[HISS] Hf3MnN (Cmcm), (110) surface, 9.3 Å film: theoretical band gap = 0.00 eV
[DFT (PBEsol)] Cu1 Rh1 Zn1 Zr1 (F222): theoretical band gap = 0.00 eV
[HSE06 hybrid DFT] Au2 Cu2 Pd1 Zn2 (C2/m), (001) facet, 18.8 Å thick film: theoretical band gap = 0.00 eV
[HISS] Lu12AsPS8 (Amm2): theoretical band gap = 0.00 eV
[HSE06 hybrid DFT] Ca3 Mg4 Sc1 (P4/mmm), (110) facet, 5.3 Å thick film: theoretical band gap = 0.00 eV
[HSE06 hybrid DFT] Au3In3Sn2 (Pmm2), (110) surface, 4.8 Å film: theoretical band gap = 0.00 eV
[HSE06 hybrid DFT] Ba1 Pt2 Zn4 (P4_2/mnm), (100) facet, 11.8 Å thick film: theoretical band gap = 0.00 eV
[HISS] Ge3 Ni1 Ti4 (I4/mcm): theoretical band gap = 0.00 eV
[HSE06 hybrid DFT] Nb5 Te4 (I4/m), (110) facet, 14.5 Å thick film: theoretical band gap = 0.00 eV
[r2SCAN meta-GGA] Ca4SnP (P4/mmm), (101) surface, 8.2 Å film: theoretical band gap = 0.00 eV
[WC] Cd1 O2 Zn1 (Cm) (remark: doubtful: the gap is so narrow that the bands may be crossed or inverted): theoretical band gap = 0.12 eV
[HSE12s] Cd1 F6 Mg1 Rb2 (Fm-3m), (110) facet, 9.0 Å thick film: theoretical band gap = 5.38 eV
[mBEEF] PtAg (P4/nmm), (110) surface, 5.9 Å film: theoretical band gap = 0.00 eV
[r²SCAN+rVV10] Bi1 Ni1 Se1 (P2_13), (001) facet, 12.3 Å thick film: theoretical band gap = 0.00 eV
[TASK] SrLaTeSe (R3m): theoretical band gap = 0.00 eV
[r²SCAN+D3(BJ)-ATM+SOC] Au3Ag2Zn2 (C2/m), (001) surface, 6.3 Å film: theoretical band gap = 0.00 eV
[r²SCAN+D3(BJ)] Bi1 Sb4 Sc3 Se6 Te6 (Pm): theoretical band gap = 0.70 eV
[HSE06 hybrid DFT] Cd1 Hg1 Te2, film, in (001) orientation,, thickness: approx. 12 Å, indexing: ordered cell, substitution: S for outermost Te: theoretical band gap = 1.20 eV
[HSE12] Co4 Mn1 (I4/m): theoretical band gap = 0.00 eV
[HSE06 hybrid DFT] Pb3 S2 Te1 (C2/m): theoretical band gap = 0.71 eV
[HSE06 hybrid DFT] As2 Au1 Ba2 Cu1 (P-6m2), (11-20) facet, 4.4 Å thick film: theoretical band gap = 1.42 eV
[HSE06 hybrid DFT] rubidium aluminate (I-42d): theoretical band gap = 5.60 eV
[HSE06 hybrid DFT] Al1 As1 Ba1 O8 P1 (P3m1): theoretical band gap = 0.00 eV
[PBEsol+DMFT] Ga2 Mn1 Ni3 (P-3m1), (10-10) facet, 10.5 Å thick film: theoretical band gap = 0.00 eV